* 2H-WSe2, P = 1.5 GPa: LDA calculated band gap 0.73 eV [measured: WSe2 (P63/mmc) at ambient pressure: band gap 1.2 eV (indirect)]
* Ba2FeTaO6 in P4/mmm: PBE (remark: not the ground state) mean density of states in a window of roughly ±0.2 eV centred on E_F 0.238 states/eV per atom, spin polarisation of the electronic states near the Fermi level -55.86 %, largest local magnetic moment (spin contribution) 3.558 μ_B
* Co2 Mn1 Ni4 Ru1 in #115: PET-OMat-S (machine-learned potential) E_form 0.04 eV atom⁻¹
* In2 P1 Sb1 Sr1 in #186: TASK calculated band gap 0.55 eV